Relaxed structures from a DFT study of randomly placed Cl atoms on W sites in W (Im-3m); 3.0 per 100 lattice sites

They can include metastable forms, forms that only their symmetry keeps from distorting, and reference structures, such as a clean host or a free molecule. Many lattices were held, and may come from another functional. Learned potentials proposed many of the starting structures, and made any amorphous part.

A periodic cell (6 Cl and 194 W atoms), relaxed in PBEsol with the lattice free:
200
Lattice="-3.1421 -6.2851 -12.5792 3.1404 -12.5705 6.2901 -14.147 -1.5738 4.7205" pbc="T T T"
W -4.708 -7.854 -11.003
W -6.283 -9.43 -9.433
W -3.146 -9.422 -9.433
W -6.276 -6.277 -9.429
W -3.135 -6.28 -9.439
W -1.574 -14.135 -7.864
W -4.716 -10.997 -7.859
W -1.563 -10.992 -7.865
W -7.845 -7.851 -7.859
W -4.717 -7.858 -7.855
W -14.125 -7.837 -7.856
W -1.571 -7.846 -7.86
W -4.712 -4.706 -7.863
W -7.848 -10.991 -7.839
W -10.975 -7.835 -7.818
W -0.008 -18.84 -6.285
W -6.282 -15.718 -6.295
W -3.145 -15.709 -6.288
W -12.587 -12.569 -6.293
W -9.446 -12.567 -6.297
W -6.277 -12.578 -6.286
W -3.127 -12.568 -6.295
W -15.713 -9.427 -6.292
W -12.559 -9.434 -6.252
W -9.435 -9.423 -6.283
W -6.276 -9.411 -6.289
W -3.128 -9.42 -6.292
W -12.569 -6.372 -6.285
W -9.444 -6.277 -6.298
W -6.286 -6.264 -6.292
W -3.141 -6.277 -6.29
W -7.853 -14.18 -4.753
W -4.672 -10.988 -4.75
W -7.848 -17.315 -4.721
W -4.717 -17.277 -4.712
W -1.571 -17.277 -4.716
W -14.14 -14.139 -4.704
W -11.002 -14.129 -4.738
W -4.718 -14.131 -4.723
W -1.571 -14.137 -4.717
W -14.142 -10.991 -4.706
W -11.027 -11.003 -4.724
W -1.566 -10.99 -4.72
W -14.148 -7.858 -4.707
W -10.981 -7.865 -4.695
W -7.855 -7.812 -4.743
W -4.714 -7.849 -4.723
W -1.566 -7.849 -4.717
W -7.849 -4.706 -4.72
W -4.714 -4.708 -4.718
W -1.567 -4.706 -4.72
Cl -7.854 -11.011 -4.276
W -9.429 -15.676 -3.184
W -3.145 -15.704 -3.15
W -9.414 -12.565 -3.152
W -6.303 -12.569 -3.164
W -6.289 -9.429 -3.175
W -9.429 -6.281 -3.15
W -3.153 -6.286 -3.151
W -6.288 -18.856 -3.141
W -9.415 -18.793 -3.139
W -12.564 -15.705 -3.149
W -6.287 -15.701 -3.146
W 0 -15.707 -3.145
W -12.557 -12.581 -3.128
W -3.146 -12.564 -3.146
W -0.014 -12.558 -3.146
W -12.568 -9.433 -3.139
W -9.408 -9.431 -3.148
W -3.137 -9.413 -3.14
W -15.716 -6.279 -3.148
W -12.572 -6.283 -3.148
W -6.282 -6.281 -3.135
W -6.281 -3.142 -3.145
W -3.156 -3.127 -3.148
W -14.142 -17.281 -1.576
W -10.991 -17.27 -1.576
W -4.722 -17.287 -1.587
W -7.865 -17.248 -1.573
W -11 -14.151 -1.584
W -14.149 -14.134 -1.574
W -7.837 -14.129 -1.579
W -4.701 -14.132 -1.577
W -1.572 -14.133 -1.573
W -14.134 -10.995 -1.569
W -10.99 -10.995 -1.57
W -4.741 -10.998 -1.623
W -1.571 -10.99 -1.57
W -14.14 -7.854 -1.573
W -10.988 -7.857 -1.583
W -7.845 -7.863 -1.561
W -4.714 -7.859 -1.574
W -1.57 -7.846 -1.573
W -14.148 -4.713 -1.578
W -10.999 -4.709 -1.586
W -7.859 -4.714 -1.585
W -4.726 -4.703 -1.566
W -1.663 -4.704 -1.572
W -1.573 -1.565 -1.572
W -7.844 -10.995 -1.476
W -9.435 -3.146 -0.081
W -12.571 -18.847 0.006
Cl -9.446 -16.153 -0.015
W -12.612 -15.684 0.004
W -6.256 -15.7 -0.009
W -3.136 -15.704 -0.003
W 0.003 -15.705 -0.001
W -12.566 -12.57 -0.001
W -9.432 -12.591 0.007
W -6.278 -12.586 -0.001
W 0.009 -12.565 -0.011
W -3.155 -12.547 0.001
W -12.569 -9.421 0.001
W -9.439 -9.424 0.015
W -6.275 -9.404 0.002
W -3.158 -9.427 0.005
W 0.002 -9.412 -0.008
W -12.549 -6.281 -0.039
W -9.432 -6.299 -0.002
W -6.296 -6.258 0.007
W -3.151 -6.282 0.008
W 0.016 -6.271 -0.009
W -6.299 -3.098 0.001
W -3.154 -3.134 0.008
W 0.007 -3.143 -0.006
Cl -4.305 -10.978 1.55
W -10.994 -4.714 1.544
W -10.994 -17.268 1.564
W -7.862 -17.268 1.57
W -4.727 -14.17 1.566
W -11.014 -14.143 1.578
W -7.845 -14.139 1.579
W -1.573 -14.129 1.569
W 1.57 -14.136 1.574
W -14.145 -10.998 1.565
W -10.989 -11.007 1.567
W -7.847 -10.995 1.586
W -1.484 -10.987 1.575
W -11.011 -7.865 1.556
W -7.847 -7.878 1.578
W -1.576 -7.851 1.575
W -14.131 -7.844 1.581
W -4.739 -7.806 1.576
W -7.866 -4.811 1.575
W -14.138 -4.72 1.569
W -4.711 -4.703 1.585
W -1.566 -4.708 1.57
Cl -7.923 -2.327 1.647
W -4.682 -1.534 1.572
W -12.572 -15.71 3.146
W -6.294 -15.721 3.134
W -12.565 -12.577 3.133
W -9.431 -12.572 3.141
W -6.297 -12.58 3.127
W -3.158 -12.552 3.124
W -12.549 -9.476 3.144
W -9.437 -9.427 3.141
W -3.158 -9.429 3.14
W 0.012 -9.414 3.146
W -9.421 -6.333 3.15
W -3.142 -6.277 3.147
W -0.007 -6.279 3.144
W -12.643 -3.085 3.138
W -9.427 -15.678 3.179
W 0.003 -12.567 3.153
W -6.278 -9.422 3.161
Cl -12.998 -6.327 3.153
W -6.292 -6.275 3.154
Cl -10.03 -3.172 3.174
W -6.261 -3.142 3.17
W -11.001 -14.138 4.729
W -7.847 -14.122 4.711
W -4.71 -14.098 4.676
W -1.58 -14.128 4.719
W -10.998 -11.008 4.713
W -7.85 -11 4.72
W -1.582 -10.996 4.722
W 1.566 -10.986 4.715
W -11.003 -7.861 4.727
W -7.836 -7.868 4.717
W -4.715 -7.846 4.714
W -1.582 -7.847 4.721
W -10.985 -4.709 4.738
W -7.857 -4.718 4.738
W -4.74 -10.997 4.757
W -9.44 -15.714 6.286
W -12.571 -12.564 6.286
W -9.434 -12.557 6.289
W -6.289 -12.579 6.295
W -3.134 -12.567 6.291
W 0.011 -12.561 6.289
W -12.571 -9.417 6.285
W -9.436 -9.422 6.277
W -6.293 -9.428 6.298
W -12.556 -6.281 6.334
W -7.889 -14.088 7.832
W -11.023 -14.129 7.853
W -11 -10.988 7.86
W -7.856 -10.989 7.859
W -9.445 -12.558 9.436

A periodic cell (6 Cl and 194 W atoms), relaxed in PBEsol with the lattice free:
200
Lattice="0.0013 -6.2939 -12.5893 -12.5733 -6.2896 3.1465 -6.2831 12.5748 -6.2876" pbc="T T T"
W -6.281 6.283 -18.869
W -7.859 4.702 -17.304
W -6.281 3.104 -15.77
W -6.249 -0.012 -15.7
W -12.573 3.134 -15.735
W -9.421 3.141 -15.73
Cl -6.277 6.288 -15.311
W -17.268 -1.593 -14.162
W -14.121 -1.599 -14.174
W -11.013 -1.589 -14.161
W -7.889 -1.604 -14.154
Cl -4.695 -1.164 -14.17
W -17.271 1.57 -14.154
W -14.125 1.566 -14.166
W -10.994 1.563 -14.167
W -7.853 1.56 -14.163
W -4.701 1.66 -14.16
W -11.002 4.709 -14.163
W -7.846 4.72 -14.179
W -12.558 -6.298 -12.571
W -6.291 -6.294 -12.584
W -12.568 -3.161 -12.572
W -9.442 -3.195 -12.628
W -6.289 -3.154 -12.573
W -3.116 -3.158 -12.574
W -15.709 -3.14 -12.596
W -15.665 -0.014 -12.616
W -12.57 -0.011 -12.592
W -9.431 -0.015 -12.596
W -6.262 -0.036 -12.614
W -3.15 -0.017 -12.592
W -15.712 3.127 -12.584
W -12.566 3.139 -12.592
W -9.424 3.145 -12.604
W -6.282 3.152 -12.605
W -9.422 6.281 -12.589
W -6.275 6.282 -12.495
W -7.809 1.564 -11.078
W -14.091 -7.903 -11.008
W -10.996 -7.883 -11.017
W -7.856 -7.87 -11.019
W -4.728 -7.865 -11.02
W -14.156 -4.739 -11.018
W -11.005 -4.734 -11.027
W -7.84 -4.717 -11.039
W -4.708 -4.715 -11.028
W -1.586 -4.702 -11.022
W -17.291 -1.562 -11.031
W -14.14 -1.586 -11.018
W -11.001 -1.619 -11.021
W -7.862 -1.601 -11.019
W -4.721 -1.598 -10.968
W -1.58 -1.57 -11.023
W -17.285 1.558 -11.027
W -14.137 1.562 -11.011
W -11.004 1.566 -11.041
W -4.715 1.558 -11.017
W -14.14 4.706 -11.016
W -10.996 4.713 -11.023
W -7.854 4.696 -11.008
W -4.71 4.694 -10.996
W -7.862 7.86 -11.006
W -3.181 -6.292 -9.476
Cl -9.41 -2.723 -9.461
W -6.292 -0.021 -9.451
W -9.402 0.057 -9.52
W -12.57 3.143 -9.453
W -9.434 3.141 -9.498
W -6.29 3.127 -9.454
W -12.554 -9.452 -9.434
W -9.432 -9.448 -9.435
W -12.564 -6.293 -9.441
W -9.429 -6.292 -9.447
W -6.285 -6.295 -9.445
W -12.609 -3.182 -9.44
W -6.248 -3.195 -9.429
W -3.136 -3.154 -9.426
W -15.706 -3.144 -9.434
W -15.708 -0.011 -9.445
W -12.544 -0.012 -9.449
W -3.137 -0.004 -9.438
W -18.852 3.13 -9.443
W -15.716 3.137 -9.44
W -3.141 3.128 -9.441
W -12.552 6.268 -9.429
W -9.429 6.285 -9.438
W -6.291 6.285 -9.438
W -6.286 9.437 -9.444
W -10.993 -7.858 -7.875
W -7.86 -7.871 -7.873
W -14.154 -4.734 -7.865
W -11.007 -4.723 -7.86
W -7.842 -4.726 -7.862
W -4.697 -4.728 -7.862
W -1.556 -4.727 -7.887
W -14.143 -1.579 -7.86
W -11.011 -1.606 -7.862
W -7.847 -1.646 -7.882
W -4.721 -1.577 -7.864
W -1.573 -1.58 -7.863
Cl -8.612 1.484 -7.919
W -17.271 1.568 -7.856
W -14.121 1.558 -7.91
W -11.095 1.567 -7.851
W -4.746 1.552 -7.873
W -17.285 4.705 -7.863
W -14.14 4.7 -7.858
W -10.994 4.712 -7.856
W -4.705 4.707 -7.873
W -7.85 4.765 -7.881
W -10.998 7.867 -7.87
W -7.854 7.872 -7.865
W -4.796 7.859 -7.864
W -12.57 -9.392 -6.323
W -12.566 -6.292 -6.306
W -9.428 -6.297 -6.3
W -6.298 -6.29 -6.301
W -12.564 -3.171 -6.3
W -6.283 -3.168 -6.29
W -3.142 -3.144 -6.295
W -9.435 -0.08 -6.274
W -15.696 -0.009 -6.285
W -12.572 -0.028 -6.3
W -6.298 -0.02 -6.289
W -3.145 -0.002 -6.296
W -15.69 3.131 -6.284
W -6.207 3.136 -6.301
W -3.132 3.133 -6.304
W -12.54 3.152 -6.297
W -15.712 6.276 -6.294
W -12.562 6.293 -6.297
W -9.456 6.334 -6.292
W -6.288 6.3 -6.281
W -9.412 9.446 -6.281
W -6.287 9.444 -6.282
W -9.432 -3.191 -6.248
Cl -8.692 3.248 -6.167
W -4.719 4.679 -4.769
W -10.995 -7.867 -4.72
W -14.148 -4.732 -4.719
W -11 -4.734 -4.705
W -7.851 -4.729 -4.707
W -4.71 -4.72 -4.723
W -14.109 -1.629 -4.723
W -11.005 -1.591 -4.71
W -7.851 -1.577 -4.718
W -4.728 -1.567 -4.733
W -1.572 -1.571 -4.722
Cl -14.567 1.559 -4.737
W -11.005 1.563 -4.71
W -4.715 1.567 -4.715
W -1.579 1.57 -4.709
W -17.276 4.709 -4.72
W -14.113 4.749 -4.717
W -10.997 4.709 -4.712
W -7.852 4.76 -4.655
W -4.697 7.836 -4.724
W -14.138 7.852 -4.718
W -10.995 7.876 -4.717
W -7.851 7.85 -4.713
W -7.84 1.558 -4.647
W -12.571 -6.301 -3.151
W -15.694 0.001 -3.16
W -3.13 3.139 -3.157
W -12.552 6.288 -3.153
W -9.418 -6.302 -3.144
W -12.57 -3.169 -3.14
W -9.427 -3.153 -3.143
W -6.284 -3.152 -3.148
W -3.142 -3.142 -3.148
W -12.57 -0.021 -3.139
W -9.428 -0.011 -3.143
W -6.281 -0.014 -3.128
W -3.144 -0.004 -3.15
W -15.71 3.14 -3.141
W -12.578 3.14 -3.142
W -9.469 3.132 -3.104
W -6.284 3.148 -3.128
W -15.712 6.283 -3.142
W -9.432 6.29 -3.144
W -3.139 6.265 -3.134
W -11.002 -4.726 -1.57
W -7.851 -4.725 -1.572
W -14.152 -1.581 -1.573
W -11.006 -1.576 -1.582
W -7.864 -1.58 -1.574
W -4.706 -1.567 -1.576
W -1.566 -1.569 -1.576
W -11.016 1.549 -1.578
W -7.847 1.561 -1.578
W -4.71 1.579 -1.568
W -1.571 1.571 -1.577
W -14.113 1.562 -1.536
W -12.572 -6.29 0.007
W -12.557 -3.152 -0.004
W -9.424 -3.157 0.006
W -6.279 -3.141 -0.005
W -9.429 -0.006 -0.002
W -3.142 -0.002 -0.001
W -10.997 -4.726 1.571

A periodic cell (6 Cl and 194 W atoms), relaxed in PBEsol with the lattice free:
200
Lattice="-0.0019 12.573 6.2885 -0.0003 6.2814 -12.5666 -15.7201 0.002 0.0007" pbc="T T T"
W -9.422 6.287 -12.561
W -14.153 7.859 -10.999
W -11.006 7.85 -10.995
W -7.859 7.851 -10.995
W -4.72 7.853 -11.001
W -1.564 7.859 -10.987
W -15.717 6.287 -9.425
W -12.566 6.278 -9.416
W -9.433 6.281 -9.42
W -6.292 6.279 -9.411
W -3.145 6.327 -9.403
W -15.717 9.43 -9.422
W -12.58 9.424 -9.425
W -9.431 9.423 -9.419
W -6.285 9.424 -9.426
W -3.142 9.427 -9.42
W -12.562 12.562 -9.418
W -9.429 12.564 -9.419
W -3.149 12.573 -9.415
W -14.147 4.716 -7.852
W -11.011 4.708 -7.86
W -4.708 4.739 -7.858
W -1.56 4.719 -7.879
W -11.003 7.855 -7.853
W -14.155 11.009 -7.862
W -7.86 10.991 -7.863
W -4.704 11.003 -7.874
W -1.572 11.004 -7.852
W -14.147 14.145 -7.851
W -4.718 14.131 -7.858
W -7.872 4.705 -7.847
W -14.143 7.858 -7.849
W -7.857 7.854 -7.848
W -4.72 7.873 -7.846
W -1.565 7.868 -7.85
W -11.006 10.991 -7.847
W -11.001 14.136 -7.849
W -7.865 14.145 -7.846
W -1.562 14.102 -7.804
W -3.148 15.708 -6.357
W -12.604 3.175 -6.281
W -6.224 3.162 -6.283
W -12.579 6.28 -6.28
W -9.432 6.279 -6.275
W -6.283 6.269 -6.293
W -3.14 6.286 -6.285
W -0.016 6.269 -6.289
W -15.719 9.424 -6.283
W -12.573 9.423 -6.28
W -9.422 9.428 -6.272
W -6.289 9.422 -6.274
W -3.149 9.44 -6.273
W -6.287 12.536 -6.312
W -15.711 12.564 -6.262
W -12.578 12.566 -6.281
W -9.428 12.56 -6.275
W -3.152 12.563 -6.254
W -15.714 15.719 -6.274
W -12.582 15.705 -6.273
W -9.425 15.702 -6.271
W -6.283 15.703 -6.273
W -6.283 18.852 -6.275
W -14.164 4.713 -4.707
W -11.017 4.714 -4.695
W -7.85 4.711 -4.717
W -4.683 4.703 -4.701
W -1.58 4.719 -4.723
W -14.147 7.849 -4.706
W -4.721 7.844 -4.719
W -11.003 7.86 -4.711
W -7.857 7.853 -4.704
W -1.572 7.871 -4.716
W -14.145 10.996 -4.708
W -11.018 10.992 -4.707
W -7.87 10.997 -4.716
W -4.714 10.993 -4.721
W -1.551 10.991 -4.713
W -14.141 14.137 -4.702
W -11.008 14.136 -4.709
W -7.852 14.113 -4.696
W -4.719 14.128 -4.677
W -1.572 14.149 -4.69
W -14.145 17.288 -4.709
W -11.009 17.285 -4.713
W -7.86 17.295 -4.725
W -4.705 17.287 -4.696
W -1.569 17.284 -4.693
Cl -3.137 15.693 -3.597
W -6.378 3.135 -3.154
Cl -3.585 3.146 -3.152
W -6.289 6.274 -3.158
W -3.121 6.318 -3.154
W 0 6.276 -3.161
W -9.439 15.73 -3.186
W -12.589 3.139 -3.142
W -0.022 3.143 -3.14
W -9.439 3.166 -3.107
W -12.568 6.276 -3.146
W -9.435 6.279 -3.144
W -15.707 9.426 -3.136
W -12.581 9.416 -3.139
W -9.426 9.424 -3.143
W -6.289 9.433 -3.136
W -3.153 9.427 -3.144
W -9.481 12.533 -3.135
W -3.107 12.495 -3.109
W -15.714 12.567 -3.125
W -12.575 12.563 -3.138
Cl -6.325 13.046 -3.086
W -15.675 15.713 -3.117
W -12.571 15.713 -3.132
W -6.335 15.81 -3.107
W -14.147 1.585 -1.575
W -11.007 1.57 -1.576
W -7.862 1.563 -1.571
W -4.703 1.583 -1.585
W -1.575 1.565 -1.563
W -14.156 4.724 -1.565
W -11.009 4.713 -1.558
W -7.86 4.719 -1.56
W -4.696 4.714 -1.576
W -1.578 4.726 -1.556
W -4.718 7.847 -1.568
W -1.565 7.841 -1.604
W -14.144 7.859 -1.553
W -11 7.856 -1.571
W -7.866 7.858 -1.569
W -14.145 10.994 -1.559
W -11.026 10.974 -1.551
W -7.858 11.004 -1.566
W -4.709 10.982 -1.553
W -1.558 10.976 -1.56
W -14.127 14.128 -1.554
W -10.989 14.149 -1.552
W -4.74 14.097 -1.57
W -1.557 14.139 -1.587
W -7.887 14.113 -1.537
Cl -9.364 15.293 -0.064
W -3.105 15.713 -0.063
W -12.59 0.009 0.005
W -3.14 0.001 0.001
W -0.011 0.005 -0.008
W -12.578 3.145 0.004
W -9.432 3.14 0.002
W -6.275 3.14 -0.001
W -3.114 3.143 0.041
W -0.002 3.138 -0.002
W -15.714 6.28 -0.018
W -12.571 6.27 -0.007
W -9.426 6.274 0.001
W -6.298 6.282 -0.009
W -3.152 6.284 -0.013
W -12.581 9.418 0.007
W -9.407 9.417 -0.007
W -6.274 9.429 -0.004
W -3.147 9.416 -0.003
W -0.017 9.411 0.008
W -9.436 12.451 0.024
W -12.594 12.581 0.016
W -6.269 12.551 0.041
W -3.148 12.582 -0.004
W -0.022 12.598 0
W -0.002 15.712 0.004
W -10.999 7.821 1.549
W -14.192 10.998 1.55
W -10.99 14.214 1.536
W -14.154 4.716 1.569
W -11.003 4.707 1.576
W -7.859 4.706 1.569
W -4.713 4.718 1.568
W -1.565 4.735 1.584
W -14.104 7.837 1.573
W -4.751 7.829 1.57
W -7.858 7.859 1.574
Cl -1.571 8.27 1.606
W -7.82 10.979 1.574
W -4.709 10.99 1.586
W -1.57 11.075 1.569
W -14.143 14.145 1.577
W -7.877 14.143 1.551
W -4.689 14.149 1.583
W -1.579 14.148 1.563
Cl -11.032 11.045 2.02
W -15.705 6.299 3.15
W -6.301 6.28 3.14
W -12.576 9.438 3.139
W -9.434 9.433 3.132
W -3.13 9.413 3.132
W -0.007 9.411 3.142
W -12.567 12.569 3.125
W -9.436 12.574 3.135
W -6.284 9.422 3.155
W -3.119 12.537 3.152
W -15.713 12.589 3.153
W -6.281 12.571 3.151
W -14.15 11.009 4.709
W -7.855 10.999 4.715
W -4.722 11.004 4.72
W -1.562 10.987 4.714
W -11.001 10.999 4.802
